DFT results

* amorphous Al2O3 with 7.2 OH per nm², bis(ethylbenzene)molybdenum adsorbed, 2.22 nm² cell: optB88-vdW//r2SCAN+rVV10 (remark: not checked against measurements; one patch of a glass that a learned potential made; the slab has a lower form) adsorption energy of the intact molecule, negative when bound -1.32 eV
* 4H-silicon carbide, boron replacing carbon adjacent to nitrogen replacing carbon (BC–NC), 4H polytype, charge +1, spin 1/2, on the hexagonal site of C and the quasi-cubic site of C, about C1 symmetry, nucleus: C with 4 Si at 1.88 to 1.93 Å, 3.06 Å from the atom with the most spin: HSE06 smallest-magnitude principal value of the ¹³C hyperfine tensor 5.52 MHz, middle principal component of the carbon-13 HFC tensor (ordered by magnitude) 5.71 MHz, largest-magnitude principal component of the carbon-13 HFC tensor 37.9 MHz, core polarisation term of the ¹³C isotropic HFCC -12.1 MHz
* clean tungsten (110) versus OH-terminated amorphous SiO2 (4.1 OH/nm²), initial uptake of bis(cyclopentadienyl)cobalt with no inhibitor, precursor partial pressure 10 Pa: transition-state theory on optB88-vdW//r2SCAN+rVV10 (no better than guessing on published processes) (remark: r2SCAN+rVV10 missed its lab check on sticking probabilities; first steps on ideal surfaces, not a film's selectivity; one patch of a glass that a learned potential made; the slab has a lower form; this approach missed its lab check on selectivity; uptake on W(110) may be too high) log10(R_W(110)/R_SiO2) for uptake at 150 °C 7.1, log10(R_W(110)/R_SiO2) for uptake at 250 °C 5.6, log10(R_W(110)/R_SiO2) for uptake at 350 °C 4.6
* two-atom system of uncharged Rb and Pd in free space, lowest state found, φ defined by V(r) = (Z_1Z_2e²/4πε_0r)φ(r): scalar-relativistic r2SCAN (remark: not checked against measurements) φ(r = 0.3 Å) 0.125, φ(r = 0.35 Å) 0.0990, φ(r = 0.4 Å) 0.0804, φ(r = 0.45 Å) 0.0637, φ(r = 0.5 Å) 0.0508, φ(r = 0.6 Å) 0.0342